RuNbN2 (space group P-3m1) by r2SCAN meta-GGA (remark: without LO-TO splitting) => highest phonon wavenumber at q = 0 (without LO–TO splitting) 654 cm-1